Computed values

- Zr$_{3}$W$_{2}$ (space group No. 139), +1.6% uniaxial strain along [001], other dimensions held: OFR2 density of states within about 0.2 eV of the Fermi level 1.485 states/eV per atom, energy relative to the unstrained cell 2.126 meV/atom, uniaxial stress, positive in tension 2.332 GPa
- Ti3Sn (space group Cmcm): r2SCAN+D3(BJ) density of states within about 0.2 eV of the Fermi level 0.860 states/eV per atom
- WOCl2 (space group C2/m), at 6 GPa: OFR2 density of states within about 0.2 eV of the Fermi level 0.232 states/eV per atom
- Ta$_{2}$MoTe$_{6}$ (space group No. 12): vdW-DF2 (remark: doubtful) density of states within about 0.2 eV of the Fermi level 0.366 states/eV per atom
- Mn$_{3}$P$_{4}$ (space group No. 71): DFT-LDA density of states within about 0.2 eV of the Fermi level 0.598 states/eV per atom, spin polarisation near the Fermi level 0.76 %, largest spin moment on one atom 3.439 μB
- rock-salt AmP: PBEsol+SOC density of states within about 0.2 eV of the Fermi level 2.115 states/eV per atom, largest spin moment on one atom 5.629 μB, largest orbital moment on one atom, in size 1.161 μB
- hcp Fe (space group No. 194): DFT (PBEsol) density of states within about 0.2 eV of the Fermi level 1.167 states/eV per atom, mean Fermi velocity 3.709 10⁵ m/s
- Hf6SnBi2 (space group P-62m): DFT (PBEsol) density of states within about 0.2 eV of the Fermi level 0.430 states/eV per atom
- PtReS$_{4}$ (space group No. 12): r2SCAN meta-GGA density of states within about 0.2 eV of the Fermi level 0.473 states/eV per atom
- Mg5Zr4 (space group I4/mmm), +2% biaxial strain in the (110) plane, other dimensions held: r2SCAN+D3(BJ) density of states within about 0.2 eV of the Fermi level 0.610 states/eV per atom, energy relative to the unstrained cell 7.647 meV/atom, mean in-plane stress, positive in tension 2.647 GPa
- YIr3Si2 (space group P6/mmm): AM05 density of states within about 0.2 eV of the Fermi level 0.313 states/eV per atom
- Sc6PtAl2 (space group P-62m): DFT (PBEsol) density of states within about 0.2 eV of the Fermi level 1.467 states/eV per atom
- Zr$_{2}$AgAuHg$_{4}$ (space group No. 38): r2SCAN+SOC density of states within about 0.2 eV of the Fermi level 0.547 states/eV per atom
- ordered MoZr$_{0.5}$Ti$_{0.5}$Si$_{2}$ (space group No. 6): WC density of states within about 0.2 eV of the Fermi level 0.727 states/eV per atom
- Ru5RhPt2 (space group P3m1), +1.5% uniaxial strain along [11-20]: r2SCAN meta-GGA density of states within about 0.2 eV of the Fermi level 1.006 states/eV per atom, energy relative to the unstrained cell 3.715 meV/atom, uniaxial stress, positive in tension 5.700 GPa
- HfFe2Al (space group Fm-3m), +2% uniaxial strain along [110], other dimensions held: r2SCAN meta-GGA density of states within about 0.2 eV of the Fermi level 1.175 states/eV per atom, mean Fermi velocity 2.523 10⁵ m/s, spin polarisation near the Fermi level -57.06 %, largest spin moment on one atom 2.088 μB, energy relative to the unstrained cell 20.74 meV/atom, uniaxial stress, positive in tension -5.288 GPa
- Ta3ZnN (space group Cmcm), at 2 GPa: HSE06 hybrid DFT density of states within about 0.2 eV of the Fermi level 0.276 states/eV per atom
- HfCo$_{2}$NiSi$_{5}$ (space group No. 156), -1.6% uniaxial strain along [0001]: SOGGA density of states within about 0.2 eV of the Fermi level 0.398 states/eV per atom, energy relative to the unstrained cell 1.674 meV/atom, uniaxial stress, positive in tension -2.183 GPa
- WRuCu (space group No. 107), +2% biaxial strain in the (110) plane, other dimensions held: DFT (PBEsol) density of states within about 0.2 eV of the Fermi level 0.980 states/eV per atom, mean Fermi velocity 2.048 10⁵ m/s, energy relative to the unstrained cell 20.08 meV/atom, mean in-plane stress, positive in tension 11.37 GPa
- ordered Ta$_{0.5}$Nb$_{2.5}$Ir (space group No. 115): DFT-LDA density of states within about 0.2 eV of the Fermi level 0.653 states/eV per atom
- Fe$_{6}$CAs$_{2}$ (space group No. 162), at 10 GPa: HSE03 density of states within about 0.2 eV of the Fermi level 0.451 states/eV per atom, spin polarisation near the Fermi level -34.99 %, largest spin moment on one atom 2.616 μB
- NiCu4Al2 (space group R-3m), +0.8% uniaxial strain along [11-20]: r2SCAN meta-GGA density of states within about 0.2 eV of the Fermi level 0.355 states/eV per atom, energy relative to the unstrained cell 0.212 meV/atom, uniaxial stress, positive in tension 0.853 GPa
- Lu4AsTe3 (space group Cmmm), at 1.5 GPa: MS-B86bl density of states within about 0.2 eV of the Fermi level 0.377 states/eV per atom
- Zr2Mo3Ni (space group R-3m): rVV10 density of states within about 0.2 eV of the Fermi level 1.154 states/eV per atom